{"compound": "TlFeCl3", "space_group": "C2/m", "method": "r2SCAN+U+rVV10", "Bader volume averaged over Tl sites [Å3]": 31.0, "Bader volume averaged over Fe sites [Å3]": 13.5, "Bader volume averaged over Cl sites [Å3]": 30.6}
{"compound": "F9KO2Tc2", "space_group": "P2/c", "method": "r2SCAN+rVV10", "Bader volume averaged over K sites [Å3]": 18.1, "Bader volume averaged over Tc sites [Å3]": 8.9, "Bader volume averaged over O sites [Å3]": 14.7, "Bader volume averaged over F sites [Å3]": 13.6}
{"compound": "Mg5Pd3", "space_group": "P-62m", "method": "DFT (r2SCAN)", "Bader volume averaged over Mg sites [Å3]": 6.7, "Bader volume averaged over Pd sites [Å3]": 34.6}
{"compound": "Zn2(PO4)F", "space_group": "C2/c", "method": "DFT (r2SCAN)", "Bader volume averaged over Zn sites [Å3]": 9.2, "Bader volume averaged over P sites [Å3]": 2.7, "Bader volume averaged over O sites [Å3]": 13.4, "Bader volume averaged over F sites [Å3]": 12.8}
{"compound": "Mg5Ag6Zn", "space_group": "Immm", "method": "DFT (r2SCAN)", "Bader volume averaged over Mg sites [Å3]": 6.2, "Bader volume averaged over Ag sites [Å3]": 27.5, "Bader volume averaged over Zn sites [Å3]": 14.9}
{"compound": "IrS6Ta2", "space_group": "C2/m", "method": "r2SCAN+rVV10", "Bader volume averaged over Ir sites [Å3]": 15.1, "Bader volume averaged over Ta sites [Å3]": 11.8, "Bader volume averaged over S sites [Å3]": 23.0}
{"compound": "AgBrCl6Mn", "space_group": "C2", "method": "r2SCAN+U+rVV10", "Bader volume averaged over Ag sites [Å3]": 16.7, "Bader volume averaged over Mn sites [Å3]": 9.5, "Bader volume averaged over Br sites [Å3]": 33.5, "Bader volume averaged over Cl sites [Å3]": 28.4}
{"compound": "BaGe2InMg", "space_group": "I-4m2", "method": "DFT (r2SCAN)", "Bader volume averaged over Ba sites [Å3]": 27.8, "Bader volume averaged over Mg sites [Å3]": 7.5, "Bader volume averaged over In sites [Å3]": 27.7, "Bader volume averaged over Ge sites [Å3]": 32.5}
{"compound": "Br2ClMnTl", "space_group": "P4/mmm", "method": "r2SCAN+U+rVV10", "Bader volume averaged over Tl sites [Å3]": 32.5, "Bader volume averaged over Mn sites [Å3]": 11.3, "Bader volume averaged over Br sites [Å3]": 33.3, "Bader volume averaged over Cl sites [Å3]": 28.4}
{"compound": "CeO", "space_group": "Fm-3m", "method": "r2SCAN+U", "Bader volume averaged over Ce sites [Å3]": 20.0, "Bader volume averaged over O sites [Å3]": 12.5}
{"compound": "BiF5Zn", "space_group": "P21/c", "method": "DFT (r2SCAN)", "Bader volume averaged over Bi sites [Å3]": 18.7, "Bader volume averaged over Zn sites [Å3]": 8.8, "Bader volume averaged over F sites [Å3]": 14.2}
{"compound": "AlCuRh2", "space_group": "Fm-3m", "method": "DFT (r2SCAN)", "Bader volume averaged over Rh sites [Å3]": 18.1, "Bader volume averaged over Cu sites [Å3]": 10.3, "Bader volume averaged over Al sites [Å3]": 5.3}
{"compound": "Ba3NiOs2O9", "space_group": "P-3m1", "method": "r2SCAN+U", "Bader volume averaged over Ba sites [Å3]": 20.6, "Bader volume averaged over Ni sites [Å3]": 8.7, "Bader volume averaged over Os sites [Å3]": 10.5, "Bader volume averaged over O sites [Å3]": 11.6}
{"compound": "CrW5", "space_group": "Cmmm", "method": "DFT (r2SCAN)", "Bader volume averaged over W sites [Å3]": 16.1, "Bader volume averaged over Cr sites [Å3]": 11.1}
{"compound": "Ca3MgSn12", "space_group": "P4/mmm", "method": "DFT (r2SCAN)", "Bader volume averaged over Ca sites [Å3]": 14.5, "Bader volume averaged over Mg sites [Å3]": 8.0, "Bader volume averaged over Sn sites [Å3]": 30.8}
{"compound": "alpha-HgNa", "method": "DFT (r2SCAN)", "Bader volume averaged over Na sites [Å3]": 10.4, "Bader volume averaged over Hg sites [Å3]": 39.8}
{"compound": "AsInPd6", "space_group": "P4/mmm", "method": "DFT (r2SCAN)", "Bader volume averaged over Pd sites [Å3]": 15.7, "Bader volume averaged over In sites [Å3]": 14.6, "Bader volume averaged over As sites [Å3]": 15.2}
{"compound": "CuInRhTi", "space_group": "F-43m", "method": "DFT (r2SCAN)", "Bader volume averaged over Ti sites [Å3]": 10.3, "Bader volume averaged over Rh sites [Å3]": 20.3, "Bader volume averaged over Cu sites [Å3]": 14.3, "Bader volume averaged over In sites [Å3]": 16.4}
{"compound": "S5Sm2Zr", "space_group": "Pnma", "method": "DFT (r2SCAN)", "Bader volume averaged over Sm sites [Å3]": 17.1, "Bader volume averaged over Zr sites [Å3]": 12.4, "Bader volume averaged over S sites [Å3]": 24.4}
{"compound": "Dy3Cu4Sn4", "space_group": "Immm", "method": "DFT (r2SCAN)", "Bader volume averaged over Dy sites [Å3]": 17.7, "Bader volume averaged over Cu sites [Å3]": 16.2, "Bader volume averaged over Sn sites [Å3]": 26.6}
{"compound": "cubic silicon pyrophosphate", "space_group": "Pa-3", "method": "DFT (r2SCAN)", "Bader volume averaged over Si sites [Å3]": 2.4, "Bader volume averaged over P sites [Å3]": 2.6, "Bader volume averaged over O sites [Å3]": 15.0}
{"compound": "Ag2Br6Cs2Pb", "space_group": "C2/m", "method": "r2SCAN+rVV10", "Bader volume averaged over Cs sites [Å3]": 41.6, "Bader volume averaged over Ag sites [Å3]": 23.8, "Bader volume averaged over Pb sites [Å3]": 25.0, "Bader volume averaged over Br sites [Å3]": 40.4}
{"compound": "C18H24N2O4Pd", "space_group": "P-1", "method": "r2SCAN+rVV10", "Bader volume averaged over N sites [Å3]": 12.3, "Bader volume averaged over H sites [Å3]": 6.1, "Bader volume averaged over Pd sites [Å3]": 15.5, "Bader volume averaged over C sites [Å3]": 9.7, "Bader volume averaged over O sites [Å3]": 16.0}
{"compound": "C10Cs", "space_group": "Im-3", "method": "DFT (r2SCAN)", "Bader volume averaged over Cs sites [Å3]": 36.6, "Bader volume averaged over C sites [Å3]": 10.0}